First-principles data

| formula | space group | system | method | remark | distance r(Ti–C) to the 3 nearest C atoms adjacent to Ti or to its site before relaxation [Å] | spring constant for stretching between titanium and each of the 3 closest carbon atoms adjacent to it or to its initial position [eV/Å²] | distance r(Ti–Si) to the 3 nearest Si atoms adjacent to Ti or to its site before relaxation [Å] | spring constant for stretching between titanium and each of the 3 closest silicon atoms adjacent to it or to its initial position [eV/Å²] | Ti–Si distance (4th nearest Si among the neighbors of Ti and of its original site) [Å] | Ti–Si stretching force constant for the 4th nearest Si among the neighbors of Ti and of its initial site [eV/Å²] |
|---|---|---|---|---|---|---|---|---|---|---|
| 3C-SiC | No. 216 | Ti at the C position, charge +2, Ti relaxed off the site, like an interstitial beside a vacancy | HSE06 | from a small supercell, whose images affect the defect strongly | 2.07 | 9.0 | 2.28 | 15.7 | 3.16 | -0.3 |